DFT results

Ag$_{3}$Cu$_{4}$ [Cm] by DFT-PBEsol → B$_{0}$ 140 GPa
BaCuBi (110) surface [I4$_{1}$md], 5.0 Å thin film by DFT (LDA) → calculated lowest direct band-gap energy E$_{dir}$ 0.461 eV
Ba$_{4}$ZrTa$_{2}$RuO$_{12}$ [R-3m] by DFT-r2SCAN (remark: doubtful: the cell and its end members may not have kept one structure) → mixing energy relative to Ba$_{4}$ZrRu$_{3}$O$_{12}$ and Ba$_{4}$ZrTa$_{3}$O$_{12}$ in the R-3m structure -145.4 meV/atom
WMo$_{2}$O$_{8}$ [P-3m1], 2D sheet, 1 monolayer by DFT-HSE06 → work function 5.99 eV
Y$_{2}$Sb (101) surface [P4/nmm], 11.7 Å thin film by DFT-r2SCAN → surface formation energy 1.33 J/m²
TaWMo$_{2}$ (110) surface [P4/mmm], 9.0 Å thin film by DFT (LDA) → work function 4.47 eV
Cs$_{2}$GeAs$_{2}$ [Ibam] by DFT-PBEsol → calculated maximum gap around the Fermi energy 0.834 eV, calculated highest occupied to lowest unoccupied eigenvalue gap 0.834 eV
Mg$_{2}$GaSbN$_{4}$ [Pmc2$_{1}$] by optB88-vdW (remark: doubtful: it includes the strain energy of another functional's geometry) → E$_{form}$ -0.60 eV per atom
β-WSi$_{2}$, carbon substitutional on silicon, 1 out of 18 by DFT-PBEsol → substitution energy 3.81 eV
Ca2VO4 [Pbam], (010) surface, 4.6 Å film by DFT-PBEsol → largest atomic spin magnetic moment 0.833 Bohr magnetons
Ta$_{4}$V$_{2}$Si$_{5}$ [C2/c], arsenic substitutional on silicon (next to 3 Si, 5 Ta and 2 V), 1 out of 20 by SevenNet-0 (machine-learned potential) → substitution energy -0.01 eV
TiVC2 [P63/mmc], (11-20) surface, 7.4 Å film by DFT-PBEsol → magnetic moment per atom 0.13 μB per atom